formula, symmetry, case, functional, result
BeHgS2, P-4m2, uniaxial strain ε = -1.5% along [001], DFT-LDA, V/N 18.6 Å³ per atom
Mg2Si2PSbAs2, C2, +3% biaxial strain in the (001) plane, DFT-LDA, V/N 24.8 Å³ per atom
RuPSe, P2_1/c, "(001)-plane biaxial strain: +2.25%, cell clamped out of plane", DFT (PBEsol), lowest optical-branch frequency at the BZ center (negative for an imaginary mode) 129.9 cm-1
WRu3Co2, P-6m2, -, rMS-RPBEl, magnetic moment per atom 0.48 μB per atom